Simulation summary

formula	space group	case	method	remark	result
tetragonal dimolybdenum nitride	I4$_1$/amd, #141	Os$_\text{Mo}$	PBEsol on r²SCAN geometries	not checked against measurements; the host's order may not be its lowest; the perfect host can distort, which makes this less sure; may not be converged with the cell's size	solution energy of Os relative to bulk Os and bulk Mo 1.42 eV
interstitial hydrogen in amorphous gallium zinc oxide (Ga:Zn = 1:5)	-	N = 150 atoms, sample 4	DD-PBE0 + transition-state theory with r²SCAN prefactors	a learned potential made the glass; the activation energy is too high, to judge by measurements	log D (base 10, D in cm²/s) for the +1 charge state at 100 °C -15.9
V_O–Cl complex near the a-Al$_2$O$_3$/a-SiO$_2$ interface	-	at a depth of 0.6 Å in amorphous Al$_2$O$_3$ from interface 1	HISS	one site in one model; includes a wider rearrangement of the stack; its depth differs with its charge; not checked against measurements	dissociation energy for release of a free Cl atom, defect charge q = 0 in both initial and final states 1.39 eV; binding energy of Cl relative to a free Cl atom (positive if bound), Fermi level at the CBM of amorphous Al$_2$O$_3$ 4.01 eV
a-Si$_3$N$_4$ surface at coverages of 4.3 nm⁻² for NH$_2$ and 4.3 nm⁻² for NH	-	surface N atom (bonded to H and Si, and to C of the adsorbate; donating an H bond to N; 0.6 Å below the adsorbate-free surface's top heavy atom) beside reacted 2,2,6,6-tetramethyl-3,5-heptanedione (enol) (inserted into a surface Si-N bond), surface coverage 0.43 nm⁻²	r²SCAN on r²SCAN+rVV10 geometries	one small patch, and a learned potential made the glass; the surface is metastable, as it has a lower form; other products may be lower	atoms-in-molecules (AIM) charge on N in the ground state -1.58 e; QTAIM charge of N in the presence of the core hole, including the hole's charge -1.40 e
the transition state in the aqueous oxidation of the Si-H bond of SiH(GeH3)2-H (a cluster model of SiGe) by peracetic acid	-	3 further explicit waters, etchant at 1 mol/L, one-step oxidation; at this point: Si-O forms, H-O forms, Si-H breaks, O-O breaks and H transfer	B3LYP-D4/C-PCM	-	interatomic distance r(Si-H) for the bond to the departing group 1.561 Å; imag. freq. (abs. value) 595 cm⁻¹; bond-forming Si–O distance 1.817 Å; ∠(forming bond, bond to LG) 62 °
initially bare Si(100), with buckled dimers (p(2×2)), after adsorbing 1.7 S per nm²	-	reaction S(g) → S(surface), 1.18 nm² cell	rev-vdW-DF2//r²SCAN+rVV10	r2SCAN+rVV10 missed its lab check on metals	mean differential reaction energy over the range from zero to this coverage -4.80 eV
transition state of the gas-phase oxidative addition Ru(Me-amd)2(CO) + CH4 → RuH(Me-amd)2(CH3)(CO)	-	singlet path, step 2 of 2; Me-amd: N,N'-dimethylacetamidinate	ωB97X-D3(BJ)	-	d(C–H) for the bond broken by the reaction 2.74 Å; C-H Mayer bond order (bond broken by the reaction) 0.00; distance between the Ru and C atoms that become bonded in the reaction 2.09 Å; ruthenium-carbon bond order from Mayer analysis for the bond that the reaction forms 1.03; distance between the Ru and H atoms that become bonded in the reaction 1.64 Å; ruthenium-hydrogen bond order from Mayer analysis for the bond that the reaction forms 0.50
(111) surface of cubic bixbyite Y$_2$O$_3$, initially clean, after substitution of 2 Br for each of 4.6 O atoms per nm²	-	reaction O(surface) + 2 HBr(g) → 2 Br(surface) + H2O(g), 1.94 nm² surface cell	rev-vdW-DF2//r²SCAN+rVV10	not checked against measurements; a rebuilt layer, which a real surface needn't reach	mean differential reaction energy over the range from zero to this coverage -2.26 eV; interval-averaged reaction energy (coverage from 3.1/nm² to the current coverage) -1.08 eV
low quartz (silicon dioxide)	-	H$_\text{i}$–P$_\text{Si}$ center, M$_{tot}$ = 1 μ_B at q = -1, M$_{tot}$ = 0 μ_B at q = -2, metastable state at q = -2	DFT (r2SCAN)	one charge is never the lowest (negative U); the pair isn't bound at some charges; such energies were too low in their lab check	E$_{opt}$ (vertical), electron photoionization to the conduction band from charge -2 2.42 eV; vertical transition energy for radiative hole capture, initial charge state -2 4.19 eV
orthorhombic zirconium disilicide	Cmcm, #63	Ni diffusion by exchange with a vacancy, Zr-site substitution with a V_Zr partner, c < a < b setting, rich conditions bounded by elemental references or zero vacancy formation energy, other phases neglected	RPBE on r²SCAN geometries	the same calculation in r2SCAN missed its lab check; diffusion in real samples may be far faster	activation energy of diffusion with equilibrium vacancies, Zr-rich 6.20 eV; activation energy of diffusion with equilibrium vacancies, Si-rich 4.54 eV
a-InGaZnO (In:Ga:Zn = 3:1:1)	-	quenched sample no. 7, free of defects	HSE06 ΔSCF on r²SCAN geometries	such values missed their lab check; a learned potential made the glass	shift in mean XPS binding energy difference (O 1s − In 3d), referenced to crystalline In$_2$O$_3$ 0.00 eV; shift in the mean binding-energy separation (O 1s minus Ga 2p) with respect to crystalline β-Ga$_2$O$_3$ -0.32 eV; shift in mean XPS binding energy difference (O 1s − Zn 2p), referenced to crystalline ZnO -0.48 eV
germanium vacancy (V_Ge) in the vicinity of the Ge(001)-Al$_2$O$_3$ interface	-	site coordinated to 4 Ge in the Ge layer, 7.6 Å below its upper (001) interface with Al$_2$O$_3$ (interface 1)	hybrid DFT (HSE06)	one site in one model; not converged with the cell's size; this method missed its lab check	energy level above the valence band of germanium for a vertical change of charge state from -1 to -2 0.27 eV; structural relaxation energy after vertical charging, q = -1 to q = -2 0.16 eV; energy level above the valence band of germanium for a vertical change of charge state from -2 to -1 -0.05 eV; structural relaxation energy after vertical charging, q = -2 to q = -1 0.16 eV; ΔQ (-1/-2) 4.0 amu^½ Å
gaseous ICN	-	name: cyanogen iodide	binary-encounter-Bethe (BEB) theory on G0W0 levels//ωB97X-D3(BJ)	not checked against measurements	k$_{iz}$ (Maxwellian, T$_e$ = 2 eV) 1.7e-16 m³/s; k$_{iz}$ (Maxwellian, T$_e$ = 3 eV) 1.5e-15 m³/s; k$_{iz}$ (Maxwellian, T$_e$ = 5 eV) 1.1e-14 m³/s; k$_{iz}$ (Maxwellian, T$_e$ = 10 eV) 5.6e-14 m³/s
reaction WH2(cyclo[CCHCHCHCH])(Cp)* → WH2(Cp)* + cyclo[CCHCHCHCH]* on W(110)	-	-	harmonic transition-state theory on RPBE//rev-vdW-DF2	an adsorbate's ring lies on the surface, and has nearly left its metal	log10 of the forward rate coefficient in s⁻¹ at 200 °C 3.5; log10 of the forward rate coefficient in s⁻¹ at 300 °C 5.3; log10 of the forward rate coefficient in s⁻¹ at 400 °C 6.5
4H-carborundum	-	V$_\text{C}$–F$_\text{C}$ center, hk configuration on the C sublattice, M = 0 μB (q = +1) and 1 μB (q = 0), metastable geometry in the 0 charge state	DFT (r2SCAN)	it has rearranged away from the named sites; this method missed its lab check	ε(+1/0) − E$_v$ 1.94 eV; E$_c$ − ε(+1/0) 0.66 eV
A-lanthanum(III) oxide	-	N$_\text{O}$, net magnetization 0 μB (q = +5), 1 μB (q = +4)	DFT (r2SCAN)	an unsure charge correction; such values missed their lab check	emission linewidth at 0 K for electron capture by the +5 charge state 0.52 eV